Calculated properties

Compound  Symmetry  Case  Method  Result  observed
AlFeMnMoV  R3m  neutral vanadium-on-aluminum antisite, 35-atom cell, μ$_{i}$ = μ$_{i}$(pure element)  PET-OMat-S (machine-learned potential)  formation energy 0.83 eV  -
Ag4Zn4AlGa3Te12  P1  -  DFT (PBEsol)  volume 29.2 Å³/atom  -
Ag$_{3}$MgCa$_{2}$  P$\bar{3}$m1  -  HISS  density of states within about 0.4 eV of the Fermi level 0.427 states/eV per atom  -
BeCsF$_{3}$  P2$_{1}$2$_{1}$2$_{1}$  -  DFT (PBEsol)  shear modulus (Hill average) 7.45 GPa; Young's modulus (Hill average) 19.40 GPa; Poisson's ratio (Hill average) 0.303; longitudinal speed of sound in a polycrystal 2.714 km/s; transverse speed of sound in a polycrystal 1.444 km/s  -
Mg3V2O8  R-3m  (0001) surface, 13.7 Å film  HSEsol  computed band gap 2.82 eV  bulk Mg3V2O8 (Cmce): optical gap 3.85 eV (fundamental absorption boundary, optical absorption)
GaCu$_{2}$Zr  P6$_{3}$/mmc  titanium-on-zirconium substitution (Ti$_{\mathrm{Zr}}$), site fraction 1/8  HSE06 hybrid DFT  substitution energy 0.76 eV  -
CaLa2As2  P4/mbm  -  r²SCAN-L  density of states within about 0.2 eV of the Fermi level 0.378 states/eV per atom  -
RhPtLaGe$_{2}$  P4/nmm  (100) face, slab thickness = 8.5 Å  r2SCAN meta-GGA  mean distance to the nearest neighbour 2.588 Å; distance between the film's outermost nuclei 6.915 Å; shortest distance between two atoms 2.400 Å  -
AlIrRuTi  F$\bar{4}$3m  -  r²SCAN+SOC  mean electron effective mass 0.42 m_e  -
CaMg2Pt  Pnma  -  HSE06 hybrid DFT  density of states within about 0.4 eV of the Fermi level 0.411 states/eV per atom  -
Zn$_{2}$Cu$_{2}$MgSr  P$\bar{3}$m1  (11$\bar{2}$0) face, slab thickness = 4.3 Å  HSE06 hybrid DFT  work function 3.45 eV  -
Fe$_{5}$Pt  P$\bar{1}$  -  HSE06 hybrid DFT  volume 12.9 Å³/atom  -